Computed values

Q: What does DFT (LDA) give for an atomically thin sheet of MgY$_{2}$H$_{8}$ (remark: without LO-TO splitting)?
A: The top zone-centre optical mode is 1755 1/cm.

Task: estimate the PET-OMat-S (machine-learned potential) result for trigonal Mg$_{2}$ZnO$_{3}$ (P-3m1, trigonal).
Answer: V/N 9.8 Å^3/atom